Computed values

| Formula | Space group | Case | Theory | Result |
|---|---|---|---|---|
| Co2TiZr2Si3 | Cmc2_1 | +2% (001) biaxial strain | r2SCAN | maximum distance from Si to its first-shell neighbors 3.047 Å; out-of-plane strain normal to (001) -1.131 % |
| NbW2Ge2Si4 | Fmm2 | -2.25% uniaxial strain along [010] | r2SCAN | maximum distance from Si to its first-shell neighbors 2.705 Å; average transverse strain 0.446 % |
| Ge6SnSi3C6 | Pm | +2% biaxial strain in the (001) plane | HSE06 | maximum distance from Si to its first-shell neighbors 2.060 Å; out-of-plane strain normal to (001) -0.604 % |
| Fe2Nb2Sc2SiGe3 | Cm | -0.75% (100) biaxial strain | r2SCAN | maximum distance from Si to its first-shell neighbors 2.749 Å; out-of-plane strain normal to (100) 0.602 % |
| Ca2Co2SiN | Immm | -1.5% biaxial strain in the (010) plane | r2SCAN | maximum distance from Si to its first-shell neighbors 2.239 Å; out-of-plane strain normal to (010) 0.702 % |
| Ni2GeSi | P2_1/m | +1% (001) biaxial strain | r2SCAN | maximum distance from Si to its first-shell neighbors 2.414 Å; out-of-plane strain normal to (001) -0.953 % |
| Hg2Ag3CuSi2S8 | P1 | under an applied pressure of 0.5 GPa | HSE06 | maximum distance from Si to its first-shell neighbors 2.148 Å; volume change -0.811 % |
| Al8SiCN4S2 | Amm2 | under uniaxial strain of -3% in the [100] direction | r2SCAN | maximum distance from Si to its first-shell neighbors 2.271 Å; average transverse strain 0.950 % |